| crystal | symmetry | system | theory | band gap by G0W0 from r2SCAN with spin-orbit coupling [eV] | splitting of the conduction edge between the spins by G0W0 from r2SCAN with spin-orbit coupling [eV] | margin from the conduction edge up to the lowest empty d level by G0W0 from r2SCAN with spin-orbit coupling [eV] |
|---|---|---|---|---|---|---|
| YMoO3 | Pnma, #62 | start: r²SCAN | spin-polarised G₀W₀@r²SCAN (with r²SCAN+U's spin-orbit coupling added) | 2.42 | 0.00 | 0.00 |